Simulation summary

Compound  Symmetry  System  Functional  Remark  Result
all-amorphous Al$_2$O$_3$-on-InGaZnO$_4$ stack  -  Al atom (bonded to 4 O at 1.74 to 1.85 Å; 3.2 Å from the defect's centre; 1.0 Å into the amorphous Al2O3 from the interface) at an O vacancy with added H (charge +3; 0.4 Å into the amorphous InGaZnO4 from the interface) in a stack  r2SCAN ΔSCF on HSE06 geometries  atoms' shifts narrowly missed their lab check; one small model of the interface; includes a wider rearrangement of the stack; an unsure alignment; atoms move off their sites; the passivant doesn't stay bonded at the defect; the frozen core made Al's shifts 12% off in test molecules  Al 2p CLS vs. mean BE inside defect-free a-Al$_2$O$_3$ 1.38 eV
coherent epitaxial film of Al$_{0.25}$Ga$_{0.75}$N on the (0001) surface of GaN  -  Al atom (bonded to 4 N at 1.84 to 2.21 Å; 2.7 Å from the defect's centre; 3.4 Å into the Al0.25Ga0.75N from the interface at the Ga face (0001) of GaN) at an N vacancy (charge +3; 6.1 Å into the Al0.25Ga0.75N from the interface at the Ga face (0001) of GaN) in a stack  PBEsol ΔSCF on HSE06 geometries  atoms' shifts narrowly missed their lab check; one small model of the interface; the alloy is an ordered stand-in; the frozen core made Al's shifts 12% off in test molecules  Al 2p core-level shift (CLS) referenced to the same atom in the defect-free cell 1.42 eV; Al 2p ΔBE, initial-state part (with defect minus without, same atom) 1.44 eV; final-state contribution to the Al 2p core-level shift relative to the same atom without the defect -0.02 eV
Al2O3 on Al0.25Ga0.75N(0001)  -  Al atom (bonded to 5 O at 1.77 to 2.25 Å; 3.3 Å from the defect's centre; 1.9 Å into the amorphous Al2O3 from the interface at the Ga face (0001) of Al0.25Ga0.75N) at interstitial H (charge +1; 0.7 Å into the amorphous Al2O3 from the interface at the Ga face (0001) of Al0.25Ga0.75N) in a stack  HSE06 ΔSCF  atoms' shifts narrowly missed their lab check; one small model of the interface; the glass has partly ordered; a bond of the stack has broken; the frozen core made Al's shifts 12% off in test molecules; includes this model's interface dipole  Al 2p core-level shift relative to the mean binding energy inside defect-free Al$_{0.25}$Ga$_{0.75}$N 1.36 eV
wurtzite AlN  P63mc  C on N's site next to Hf on Al's site, charge 0, atom: Al with 3 N at 1.90 to 1.91 Å and 1 C at 1.92 Å, 1.9 Å from the defect  HSE06 ΔSCF on r2SCAN geometries  such values missed their lab check, which had only other elements  Al 2p core-level shift relative to the perfect crystal -0.59 eV
Al$_2$O$_3$/Si(001) stack  -  Al atom (bonded to 4 O at 1.73 to 1.86 Å; 4.3 Å from the defect's centre; 3.2 Å into the amorphous Al2O3 from the interface) at a Si dangling bond (backed by two Si and one O) (charge -1; 0.6 Å into the Si from the interface) in a stack  PBEsol ΔSCF on HSE06 geometries  atoms' shifts narrowly missed their lab check; one small model of the interface; the frozen core made Al's shifts 12% off in test molecules  Al 2p core-level shift (CLS) referenced to the same atom in the defect-free cell -0.11 eV; Al 2p ΔBE, initial-state part (with defect minus without, same atom) -0.04 eV; final-state contribution to the Al 2p core-level shift relative to the same atom without the defect -0.07 eV
all-amorphous Al$_2$O$_3$-on-In$_3$GaZn$_2$O$_8$ stack  -  Al atom (bonded to 3 O at 1.75 to 1.81 Å and 1 In at 2.89 Å; 1.6 Å from the defect's centre; 0.3 Å into the amorphous Al2O3 from the interface) at an O vacancy (charge 0; 0.6 Å into the amorphous In3GaZn2O8 from the interface) in a stack  r2SCAN ΔSCF on HSE06 geometries  atoms' shifts narrowly missed their lab check; one small model of the interface; the frozen core made Al's shifts 12% off in test molecules  Al 2p CLS vs. mean BE inside defect-free a-Al$_2$O$_3$ -0.62 eV
all-amorphous HfO$_2$-on-Al$_2$O$_3$ stack  -  Al atom (bonded to 5 O at 1.80 to 2.00 Å; 2.6 Å from the defect's centre; 3.3 Å into the amorphous Al2O3 from the interface) at an O vacancy (charge +2; 3.1 Å into the amorphous Al2O3 from the interface) in a stack  PBEsol ΔSCF on HSE06 geometries  atoms' shifts narrowly missed their lab check; one small model of the interface; atoms move off their sites; the defect has rebonded away from its first site; the frozen core made Al's shifts 12% off in test molecules  Al 2p CLS vs. mean BE inside defect-free a-Al$_2$O$_3$ 1.08 eV; initial-state (IS) core-level shift ΔE$_{IS}$ of Al 2p, with the mean binding energy inside the defect-free amorphous Al$_2$O$_3$ taken as zero 1.15 eV; final-state shift ΔE$_{FS}$(Al 2p) vs. the mean line inside a-Al$_2$O$_3$ without the defect -0.07 eV